- YNiPdIn (F4̄3m, cubic): r2SCAN permittivity at 633 nm (ε1) -6.3, permittivity at 633 nm (ε2) 13
- Y₈GeP₃Se₄ (R3̄m, rhombohedral): r2SCAN colour CIELAB (L*) 57, colour CIELAB (a*) 3, colour CIELAB (b*) -4, colour CIELAB (C*) 5
- YAsO₄ (P2₁/c, monoclinic): r2SCAN r2SCAN gap without the coupling 4.92 eV
- C12H13N3O5 (P-1): r²SCAN+rVV10 volume 8.8 Å³ per atom
- CuGa₂Se₃Cl (Cm, monoclinic): r²SCAN+rVV10 quadrupole coupling size (Cl) 31.4 MHz, highest NQR line (Cl) 16.6 MHz
- CaMgAg₂Al₂ (P3̄m1, trigonal): r2SCAN interband ε2 (3 eV) 9.8, interband ε2 (5 eV) 3.7
- AcAgOS (P4/nmm, tetragonal): r2SCAN mean electron mass 0.31 electron masses
- Sc₄AgAu₃ (R3̄m, rhombohedral): r2SCAN states at the Fermi level per eV per atom of its element (Sc 3d) 0.79, states at the Fermi level per eV per atom of its element (Ag 4d) 0.061, states at the Fermi level per eV per atom of its element (Au 5d) 0.085